crystal & symmetry & system & theory & remark & result \\
\hline
bare RuAl(110) & - & Cl atom (bonded to Si; one of 2 alike) of intact adsorbed Si2Cl6, coverage 1.00 per nm² & r²SCAN on r²SCAN+rVV10 geometries & at best metastable, as a reacted form is lower & Bader effective charge of chlorine in the ground state -0.73 e \\
clean (-111) face of ZrO2 in the monoclinic phase & - & Cl atom (in Cl4Si2; bonded to Si; Cl-Si 2.03 Å; one of 2 alike) of reacted Si2Cl6 (split into Cl4Si2 (on O and Zr) and 2 × Cl (on Zr)), coverage 0.75 per nm² & r²SCAN on r²SCAN+rVV10 geometries & other products may be lower & Bader effective charge of chlorine in the ground state -0.73 e; atoms-in-molecules (AIM) charge on Cl with the core vacancy present and its charge counted 0.03 e; core-hole-induced increase in the adsorbate's Bader electron count (overestimates CT) 0.17 \\
hydroxylated monoclinic HfO2(-111), with 2.3 terminal OH and 2.3 bridging OH per nm² & - & Cl atom (in Cl3Zr; bonded to Zr) of the adsorbed product of the step O-H* + ZrCl4 → O-ZrCl3* + HCl, coverage 0.76 per nm² & r²SCAN on r²SCAN+rVV10 geometries & the product may have lower forms & Bader effective charge of chlorine in the ground state -0.64 e; atoms-in-molecules (AIM) charge on Cl with the core vacancy present and its charge counted 0.09 e; core-hole-induced increase in the adsorbate's Bader electron count (overestimates CT) 0.24 \\
pristine Ru(0001) & - & Cl atom (in Cl4Ta; bonded to Ta, and to Ru of the surface; one of 3 alike) of the adsorbed product of the step TaCl5 → TaCl4* + Cl*, coverage 0.99 per nm² & r²SCAN on r²SCAN+rVV10 geometries & the product may have lower forms & Bader effective charge of chlorine in the ground state -0.55 e; atoms-in-molecules (AIM) charge on Cl with the core vacancy present and its charge counted -0.03 e; core-hole-induced increase in the adsorbate's Bader electron count (overestimates CT) 0.68; max–min spread in initial-state Cl 2p3/2 chemical shifts among like atoms 0.13 eV \\
H–Si(100)(2×1) with one Si–H bond per dimer atom & - & Cl atom (in Cl3Si; bonded to Si; one of 3 alike) of the adsorbed product of the step Si-H* + SiCl4 → Si-SiCl3* + HCl, coverage 0.85 per nm² & r²SCAN on r²SCAN+rVV10 geometries & the product may have lower forms & Bader effective charge of chlorine in the ground state -0.74 e; atoms-in-molecules (AIM) charge on Cl with the core vacancy present and its charge counted 0.01 e; core-hole-induced increase in the adsorbate's Bader electron count (overestimates CT) 0.35 \\
OH-terminated amorphous Al2O3 (7.2 OH nm⁻²) & - & Cl atom (bonded to Ge; Cl-Ge 2.13 Å; one of 3 alike) of intact adsorbed GeCl4, coverage 0.90 per nm² & r²SCAN on r²SCAN+rVV10 geometries & one small patch, and a learned potential made the glass; the surface is metastable, as it has a lower form; a bond of the surface opens & Bader effective charge of chlorine in the ground state -0.51 e; atoms-in-molecules (AIM) charge on Cl with the core vacancy present and its charge counted 0.15 e; core-hole-induced increase in the adsorbate's Bader electron count (overestimates CT) 0.12; max–min spread in initial-state Cl 2p3/2 chemical shifts among like atoms 0.11 eV \\
additional Cl atom in a-Ti35Si22N43 & - & in one cell, at the most stable site, with nearby atoms Ti 2.47, Ti 2.51, N 2.54, Ti 2.57, Ti 2.65, N 2.78, Ti 3.04 Å away & DFT (r2SCAN) & a most stable site has a host atom moved to another place, and a lower one may have been missed; a learned potential made the glass & Cl net atomic charge (Bader partitioning) -0.76 e; estimated partial volume per Cl atom 9.9 Å³; change in the cell's magnetic moment on adding Cl 2.79 μB; largest shift in a host atom's position (one silicon atom) 1.85 Å \\
4H-carborundum & P6_3mc, hexagonal & complex of Cl incorporated on the C sublattice and interstitial H (Cl_{C}–H_{i}), 4H polytype, charge +2, on the C site with 4 Si at 1.89 Å, atom: Cl with 4 Si at 2.25 to 2.49 Å, part of the defect & DFT (r2SCAN) & - & ground-state partial charge on chlorine from Bader analysis -0.91 e \\
clean β-Si3N4(0001) slab & - & Cl atom (bonded to Si of the surface) of reacted BCl3 (split into BCl2 (on N and Si) and Cl (on Si)), coverage 0.67 per nm² & r²SCAN on r²SCAN+rVV10 geometries & the surface is metastable, as it has a lower form; other products may be lower & Bader effective charge of chlorine in the ground state -0.74 e; atoms-in-molecules (AIM) charge on Cl with the core vacancy present and its charge counted 0.02 e; core-hole-induced increase in the adsorbate's Bader electron count (overestimates CT) 0.21 \\
clean TiN(100) & - & Cl atom (bonded to Hf, and to Ti of the surface; one of 4 alike) of intact adsorbed HfCl4, coverage 0.86 per nm² & r²SCAN on r²SCAN+rVV10 geometries & - & Bader effective charge of chlorine in the ground state -0.69 e; atoms-in-molecules (AIM) charge on Cl with the core vacancy present and its charge counted -0.05 e; core-hole-induced increase in the adsorbate's Bader electron count (overestimates CT) 0.60 \\
(101)-oriented α-cristobalite SiO2 with a single-silanol surface concentration of 4.9 × 10¹⁴ cm⁻² & - & Cl atom (bonded to 2 Al) of intact adsorbed Al2Cl6, coverage 0.61 per nm² & r²SCAN on r²SCAN+rVV10 geometries & partly dissociated, with a bond stretched by over 18%; at best metastable, as a reacted form is lower & Bader effective charge of chlorine in the ground state -0.82 e; atoms-in-molecules (AIM) charge on Cl with the core vacancy present and its charge counted -0.06 e; core-hole-induced increase in the adsorbate's Bader electron count (overestimates CT) 0.06 \\
bare Ir(111) & - & Cl atom (bonded to Ga) of intact adsorbed GaCl3, coverage 0.98 per nm² & r²SCAN on r²SCAN+rVV10 geometries & at best metastable, as a reacted form is lower & Bader effective charge of chlorine in the ground state -0.55 e \\
clean amorphous InGaZnO4 & - & Cl atom (bonded to Si; one of 2 alike) of intact adsorbed SiHCl3, coverage 0.86 per nm² & r²SCAN on r²SCAN+rVV10 geometries & one small patch, and a learned potential made the glass; partly dissociated, with a bond stretched by over 18%; at best metastable, as a reacted form is lower & Bader effective charge of chlorine in the ground state -0.71 e; atoms-in-molecules (AIM) charge on Cl with the core vacancy present and its charge counted 0.04 e; core-hole-induced increase in the adsorbate's Bader electron count (overestimates CT) 0.20; max–min spread in initial-state Cl 2p3/2 chemical shifts among like atoms 0.32 eV \\
pristine Cu(111) & - & Cl atom (bonded to Hf) of intact adsorbed HfCp2Cl2, coverage 1.14 per nm² & r²SCAN on r²SCAN+rVV10 geometries & the hole is probably overscreened in this small cell; a charge-transfer final state, so the main line may lie higher & atoms-in-molecules (AIM) charge on Cl with the core vacancy present and its charge counted -0.01 e; core-hole-induced increase in the adsorbate's Bader electron count (overestimates CT) 0.76 \\
Mo(110), with half a layer of O in threefold hollows (2×1) & - & Cl atom (bonded to Ta; Cl-Ta 2.30 Å) of intact adsorbed TaCl5, coverage 0.89 per nm² & r²SCAN on r²SCAN+rVV10 geometries & at best metastable, as a reacted form is lower & Bader effective charge of chlorine in the ground state -0.51 e \\
bare W(110) & - & Cl atom (bonded to 3 W of the surface) of the adsorbed product of the step MoO2Cl2 → MoO2Cl* + Cl*, coverage 0.88 per nm² & r²SCAN on r²SCAN+rVV10 geometries & the product may have lower forms & Bader effective charge of chlorine in the ground state -0.61 e; atoms-in-molecules (AIM) charge on Cl with the core vacancy present and its charge counted -0.11 e; core-hole-induced increase in the adsorbate's Bader electron count (overestimates CT) 0.56 \\
pristine Rh(111) & - & Cl atom (in Cl5W; bonded to W, and to Rh of the surface; one of 3 alike) of reacted WCl6 (split into Cl5W (on Rh) and Cl (on Rh)), coverage 1.01 per nm² & r²SCAN on r²SCAN+rVV10 geometries & other products may be lower & Bader effective charge of chlorine in the ground state -0.44 e; atoms-in-molecules (AIM) charge on Cl with the core vacancy present and its charge counted 0.00 e; core-hole-induced increase in the adsorbate's Bader electron count (overestimates CT) 0.78; max–min spread in initial-state Cl 2p3/2 chemical shifts among like atoms 0.33 eV \\
an extra Cl atom in amorphous Ta36Si14N50 & - & in one cell, at the most stable site, with nearby atoms Ta 2.52, Ta 2.54, Ta 2.75, N 2.84, Ta 2.86, N 2.87, N 2.88 Å away & DFT (r2SCAN) & a most stable site has a host atom moved to another place, and a lower one may have been missed; a learned potential made the glass & Cl net atomic charge (Bader partitioning) -0.71 e; estimated partial volume per Cl atom 18.0 Å³; largest shift in a host atom's position (one nitrogen atom) 2.55 Å \\
gaseous niobium pentachloride (NbCl5) & - & Cl atom (bonded to Nb; Cl-Nb 2.27 Å; one of 3 alike), isolated molecule & r²SCAN on r²SCAN+rVV10 geometries & - & Bader effective charge of chlorine in the ground state -0.46 e; atoms-in-molecules (AIM) charge on Cl with the core vacancy present and its charge counted 0.13 e \\
bare bixbyite In2O3(111) & - & Cl atom (bonded to 2 In of the surface) of reacted SiMe3Cl (split into C3H9Si (on O) and Cl (on In)), coverage 0.56 per nm² & r²SCAN on r²SCAN+rVV10 geometries & other products may be lower & Bader effective charge of chlorine in the ground state -0.67 e; atoms-in-molecules (AIM) charge on Cl with the core vacancy present and its charge counted 0.02 e; core-hole-induced increase in the adsorbate's Bader electron count (overestimates CT) 0.27 \\
pristine Co(0001) & - & Cl atom (bonded to 3 Co of the surface; one of 2 alike) of reacted MoOCl4 (split into Cl2MoO (on Co) and 2 × Cl (on Co)), coverage 1.19 per nm² & r²SCAN on r²SCAN+rVV10 geometries & other products may be lower & Bader effective charge of chlorine in the ground state -0.53 e; atoms-in-molecules (AIM) charge on Cl with the core vacancy present and its charge counted -0.04 e; core-hole-induced increase in the adsorbate's Bader electron count (overestimates CT) 0.60 \\
clean AlN(10-10) & - & Cl atom (in CH3AlCl; bonded to Al, and to Al of the surface) of reacted AlMe2Cl (split into CH3AlCl (on Al and N) and CH3 (on Al)), coverage 1.08 per nm² & r²SCAN on r²SCAN+rVV10 geometries & other products may be lower & Bader effective charge of chlorine in the ground state -0.86 e; atoms-in-molecules (AIM) charge on Cl with the core vacancy present and its charge counted -0.08 e; core-hole-induced increase in the adsorbate's Bader electron count (overestimates CT) 0.18 \\
bare CoSi2(111), ending in a Si-Co-Si trilayer & - & Cl atom (in Cl3Hf; bonded to Hf, and to Si of the surface; one of 2 alike) of reacted HfCl4 (split into Cl3Hf (on Co and Si) and Cl (on Co and Si)), coverage 0.91 per nm² & r²SCAN on r²SCAN+rVV10 geometries & other products may be lower & Bader effective charge of chlorine in the ground state -0.66 e; atoms-in-molecules (AIM) charge on Cl with the core vacancy present and its charge counted -0.06 e; core-hole-induced increase in the adsorbate's Bader electron count (overestimates CT) 0.57 \\
bare NiSi(010), in the setting Pnma, whose b is the shortest axis & - & Cl atom (bonded to Ta; Cl-Ta 2.35 Å) of intact adsorbed TaCl5, coverage 0.89 per nm² & r²SCAN on r²SCAN+rVV10 geometries & the thin slab distorts; the surface is metastable, as it has a lower form; at best metastable, as a reacted form is lower; a charge-transfer final state, so the main line may lie higher & atoms-in-molecules (AIM) charge on Cl with the core vacancy present and its charge counted 0.02 e; core-hole-induced increase in the adsorbate's Bader electron count (overestimates CT) 0.86 \\
bare wurtzite ZnO(10-10) & - & Cl atom (in ClMoO2; bonded to Mo, and to Zn of the surface) of the adsorbed product of the step MoO2Cl2 → MoO2Cl* + Cl*, coverage 0.75 per nm² & r²SCAN on r²SCAN+rVV10 geometries & the product may have lower forms & Bader effective charge of chlorine in the ground state -0.56 e; atoms-in-molecules (AIM) charge on Cl with the core vacancy present and its charge counted 0.07 e; core-hole-induced increase in the adsorbate's Bader electron count (overestimates CT) 0.33 \\
pristine Al(111) & - & Cl atom (bonded to Si, and to Al of the surface; one of 2 alike) of intact adsorbed SiH2Cl2, coverage 0.91 per nm² & r²SCAN on r²SCAN+rVV10 geometries & partly dissociated, with a bond stretched by over 18%; at best metastable, as a reacted form is lower & Bader effective charge of chlorine in the ground state -0.81 e; atoms-in-molecules (AIM) charge on Cl with the core vacancy present and its charge counted -0.13 e; core-hole-induced increase in the adsorbate's Bader electron count (overestimates CT) 0.42 \\
Ge(100)-(2×1), with one H on each dimer atom & - & Cl atom (in ClMoO2; bonded to Mo) of the adsorbed product of the step Ge-H* + MoO2Cl2 → Ge-MoO2Cl* + HCl, coverage 0.78 per nm² & r²SCAN on r²SCAN+rVV10 geometries & the product may have lower forms & Bader effective charge of chlorine in the ground state -0.53 e \\